formula	case	method	remark	result
wurtzite ZnO with Y on 8.33% of the cation sites and compensating vacancies on 4.17% of the cation sites	stress-free, one quasi-random Zn42Y4O48 cell, uniform polarization reversal through the layered hexagonal structure	HSE06 on r2SCAN+rVV10 geometries	-	theoretical electronic band gap (at the transition state) 2.7 eV
Nb-for-Pd substitution in amorphous Pd<sub>80</sub>Si<sub>20</sub>	site-averaged	DFT (r2SCAN)	not checked against measurements; a learned potential made the glass; other atoms move most in some hops; some hops end in hardly any well; sites were chosen for an easy hop of the host's atom	E<sub>m</sub> into a neighbouring V_Pd 0.36 eV